Computed values

Within r²SCAN, a (113) slab of Cu15CdGa4 (P4/mmm) is found to have a surface energy of 1.36 J/m². Within r2SCAN+rVV10, a (103) slab of BiSb3Se6 (P2_1/m) is found to have a surface energy of 0.29 J/m². Within r²SCAN, a (110) slab of CoAl2 (Fd-3m) (nonmagnetic calculation) is found to have a surface energy of 1.99 J/m². The (10-12) surface of CaZnSn (P63mc) was studied in r²SCAN, where its surface energy equals 0.85 J/m². Within r²SCAN, a (110) slab of Fe2Co5Ge (Pbam) is found to have a surface energy of 2.23 J/m². Within r²SCAN, a (01-15) slab of Li3Rh2Bi2 (R3m) is found to have a surface energy of 0.77 J/m². Within r2SCAN+rVV10, a (0001) slab of 1T-SiTe2 is found to have a surface energy of 0.16 J/m². The (001) surface of AgHg2InTe4 (I-42m) was studied in r2SCAN+rVV10, where its surface energy equals 0.23 J/m². Within r2SCAN+rVV10, the (152) surface of Zn5Te4S (Imm2) is found to have a surface energy of 0.45 J/m². Within r²SCAN, a (021) slab of Cu3VTe2Se2 (Cmm2) (remark: may be polar) is found to have a surface energy of 0.58 J/m². Within r2SCAN+rVV10, the (310) surface of Sr5Mn5O13 (P4/m) is found to have a surface energy of 1.48 J/m². A (112) slab of CaPdHg5 (P4/mmm) was studied in r²SCAN, where its surface energy equals 0.52 J/m².